DFT results

crystal & system & functional & average Bader charge of Ti [e] & average Bader charge of Hf [e] & average Bader charge of O [e] \\
\hline
polar Pca2₁ phase of HfO$_2$ with 6.25 cat.% Ti & film constrained in plane to the (001) net of the polar phase, biaxially strained by 0%, own lowest-energy orientation, alloy modeled by one Hf$_{30}$Ti$_2$O$_{64}$ SQS & r²SCAN+rVV10 & 2.36 & 2.73 & -1.35 \\